Computed values

[PBEsol (partly with r2SCAN force constants) + T-matrix and Boltzmann transport] cubic BAs, P_As center, neutral, defect concentration 1 × 10²⁰ cm⁻³ (remark: the same calculation in r2SCAN missed its lab check): mean phonon scattering rate at 1.5 THz due solely to defect-induced IFC changes = 0.0022 ns⁻¹, mean phonon scattering rate at 2 THz due solely to defect-induced IFC changes = 0.0085 ns⁻¹, mean phonon scattering rate at 3 THz due solely to defect-induced IFC changes = 0.079 ns⁻¹, mean phonon scattering rate at 4 THz due solely to defect-induced IFC changes = 0.76 ns⁻¹, mean phonon scattering rate at 6 THz due solely to defect-induced IFC changes = 3.2 ns⁻¹, mean phonon scattering rate at 8 THz due solely to defect-induced IFC changes = 1.6 ns⁻¹
[HSE06 (partly with r2SCAN force constants) + T-matrix and Boltzmann transport] α-BeO, Ge_Be center, charge state +2, free-carrier scattering neglected, defect concentration 1 × 10²⁰ cm⁻³ (remark: the same calculation in r2SCAN missed its lab check on dopants that give free carriers; the defect's scattering is probably a little low): mean phonon scattering rate at 3 THz due solely to defect-induced IFC changes = 0.31 ns⁻¹, mean phonon scattering rate at 4 THz due solely to defect-induced IFC changes = 1.1 ns⁻¹, mean phonon scattering rate at 6 THz due solely to defect-induced IFC changes = 6.6 ns⁻¹, mean phonon scattering rate at 8 THz due solely to defect-induced IFC changes = 30 ns⁻¹, mean phonon scattering rate at 12 THz due solely to defect-induced IFC changes = 66 ns⁻¹, mean phonon scattering rate at 16 THz due solely to defect-induced IFC changes = 120 ns⁻¹